rhombohedral intermetallic Ca$_{2}$Rh$_{3}$Zn in No. 166
functional: MS0
remark: doubtful: it includes the strain energy of another functional's geometry
E$_{f}$: -0.41 eV atom⁻¹

monoclinic intermetallic K$_{4}$CdZnSn$_{2}$ in No. 12
functional: optB86b-vdW
remark: doubtful: it includes the strain energy of another functional's geometry
E$_{f}$: -0.23 eV atom⁻¹

orthorhombic intermetallic Ta$_{3}$Co$_{5}$ in No. 65
functional: PET-OMat-S (machine-learned potential)
E$_{f}$: -0.18 eV atom⁻¹

Na2UF6 in P321
functional: SevenNet-0 (machine-learned potential)
E$_{f}$: -3.25 eV atom⁻¹